Calculated properties

Sc3Hf4Zr4 (space group P-1); hybrid DFT (HSE06); electronic density of states near the Fermi level (within about 0.4 eV) 1.002 states/eV per atom
TaWMo4RuIr (space group Pmm2); optB88-vdW; electronic density of states near the Fermi level (within about 0.4 eV) 1.045 states/eV per atom
Hf3Cu6Ga5 (space group C2/m), neutral gallium vacancy (5-fold site), 28-atom host supercell; hybrid DFT (HSE06); electronic density of states near the Fermi level (within about 0.4 eV) 0.342 states/eV per atom
Sn6S5 (space group C2/m); WC; electronic density of states near the Fermi level (within about 0.4 eV) 0.278 states/eV per atom
Sr2Au6Ge3 (space group P31m); DFT-PBEsol; electronic density of states near the Fermi level (within about 0.4 eV) 0.373 states/eV per atom
Sr2PtPd3Ga4 (space group P-4m2), neutral Pd vacancy (4-fold site), 30-atom cell; HISS; electronic density of states near the Fermi level (within about 0.4 eV) 0.381 states/eV per atom
W2Mo7Pt3 (space group Pm); HSE03; electronic density of states near the Fermi level (within about 0.4 eV) 0.683 states/eV per atom
Ba3Zr2TaO9 (space group P-3m1), neutral oxygen vacancy (next to 2 Zr), 30-atom host supercell; DFT (r2SCAN); electronic density of states near the Fermi level (within about 0.4 eV) 0.240 states/eV per atom
Co3GaAl2In (space group C2/m); DFT (r2SCAN); electronic density of states near the Fermi level (within about 0.4 eV) 0.423 states/eV per atom; spin polarization near E_F 16.67 %; highest spin moment of any atom 0.510 Bohr magnetons
Mg3Gd (space group Fm-3m), substitutional calcium impurity at the gadolinium site, sublattice concentration 1/8; MS0 (remark: not the ground state; doubtful); electronic density of states near the Fermi level (within about 0.4 eV) 0.432 states/eV per atom; spin polarization near E_F 2.92 %; total magnetic moment per cell 36.94 Bohr magnetons; highest spin moment of any atom 7.244 Bohr magnetons
IrAgCu2Al4 (space group P3m1), neutral Ir-on-Al antisite (next to 6 Al, 4 Cu and 3 Ir), 32-atom cell; DFT-PBEsol; electronic density of states near the Fermi level (within about 0.4 eV) 0.295 states/eV per atom
Nb3Si2 (space group P4/mbm), Cd substituting for Nb (4-fold site), 1 in 18; hybrid DFT (HSE06); electronic density of states near the Fermi level (within about 0.4 eV) 0.372 states/eV per atom